DFT results

## PtRhP₂F₂ (P3m1), P = 1.5 GPa
rev-vdW-DF2 results
density of states within about 0.2 eV of the Fermi energy: 0.392 states/eV per atom

## YRh2Si2 (I4/mmm), at 2 GPa
WC results
density of states within about 0.2 eV of the Fermi energy: 0.438 states/eV per atom

## strontium chromium rhenium oxide (Fm3̄m), +1.2% biaxial strain parallel to (110)
GGA-PBE results
remark: doubtful
density of states within about 0.2 eV of the Fermi energy: 0.545 states/eV per atom

## bismuth antimonate (P4̄m2)
vdW-DF-C09 results
density of states within about 0.2 eV of the Fermi energy: 0.286 states/eV per atom

## ordered Si₂.₅Ge₀.₅C₂ (Cm)
GGA-PBEsol results
density of states within about 0.2 eV of the Fermi energy: 0.107 states/eV per atom

## ReMoO6 (P4mm), +1% uniaxial strain along [100]
GGA-PBEsol results
density of states within about 0.2 eV of the Fermi energy: 0.165 states/eV per atom
strain energy: 0.865 meV/atom
σ (uniaxial, tension positive): 2.154 GPa

## SnSeTe (P3m1)
DFT-LDA results
density of states within about 0.2 eV of the Fermi energy: 0.513 states/eV per atom
average Fermi velocity: 7.460 10⁵ m/s

## L12 Pd3Mn (Pm-3m)
WC results
density of states within about 0.2 eV of the Fermi energy: 0.981 states/eV per atom
average Fermi velocity: 3.346 10⁵ m/s
spin polarization near EF: -10.60 %
maximum local spin moment: 3.934 μ_B
experimental value: Pd3Mn (tetragonal, I4/mmm): ordered moment 4.1 μB (for Mn, 77 K)

## Hg₄Ni (Im3̄m)
rev-vdW-DF2 results
density of states within about 0.2 eV of the Fermi energy: 0.245 states/eV per atom

## Ni2GeSi (Pmc21), +3% biaxial strain in the (010) plane
GGA-PBEsol results
density of states within about 0.2 eV of the Fermi energy: 0.257 states/eV per atom
strain energy: 16.71 meV/atom
average of the two in-plane principal stresses (tension taken as positive): 6.756 GPa

## Ga₃Zr (I4/mmm)
GGA-PBE results
density of states within about 0.2 eV of the Fermi energy: 0.289 states/eV per atom
average Fermi velocity: 7.204 10⁵ m/s

## Pt4NiAl5 (P3m1), on the lattice of Pt4NiSi5
GGA-PBE results
density of states within about 0.2 eV of the Fermi energy: 0.417 states/eV per atom

## omega-phase titanium, P = 12 GPa
PW91 results
density of states within about 0.2 eV of the Fermi energy: 0.943 states/eV per atom

## TiNbCN (R3m)
GGA-PBEsol results
density of states within about 0.2 eV of the Fermi energy: 0.337 states/eV per atom
average Fermi velocity: 6.407 10⁵ m/s
direction-averaged Drude plasma frequency: 6.522 eV
ωp (basal plane): 7.094 eV
unscreened plasma frequency along c: 5.194 eV
mean ρ0 × λ over crystal directions: 8.384 10⁻¹⁶ Ω m²

## Cr₂WTaP₄ (Amm2), [100], [010] shear strain component = +6.75%
r²SCAN results
density of states within about 0.2 eV of the Fermi energy: 0.392 states/eV per atom
strain energy: 36.14 meV/atom
shear stress τ: 12.38 GPa

## Cu₃Ni₂ (C2/m), under uniaxial strain of -2% in the [100] direction
r²SCAN results
remark: doubtful: the average over energy may be far from the value at the Fermi level itself, and can even change the other way
density of states within about 0.2 eV of the Fermi energy: 0.735 states/eV per atom